At the PBEsol level, the (100) surface of SrScSb (P4/nmm) (6.8 Å film) shows a surface formation energy of 0.85 J/m^2.